DFT results

A Si atom (bonded to 1 H at 1.48 Å and 3 Si at 2.31 to 2.35 Å; bonded to the added H; 2.0 Å into the Si from the interface) at N on Si's site with added H (charge 0; 3.5 Å into the Si from the interface) in a stack of SiO2 on Si(001) was studied in PBEsol ΔSCF on HSE06 geometries (remark: atoms' shifts narrowly missed their lab check; one small model of the interface; the frozen core made Si's shifts 12% too large in test molecules), where its core-level Si 2p binding-energy shift (relative to the same atom without the defect) equals -0.18 eV, its initial-state part of the Si 2p shift (relative to the same atom without the defect) equals -0.41 eV and its final-state (screening) part of the Si 2p shift (relative to the same atom without the defect) equals 0.23 eV.